Calculated properties

Task: estimate the RPBE result for Si in fcc Rh (at the Σ5 (001) twist GB) (solute concentration per unit boundary area: 1.38 nm⁻²) (remark: the same calculation in r2SCAN missed its lab check).
Answer: segregation energy from its most stable site in bulk Rh (negative if bound) (most stable site) -0.54 eV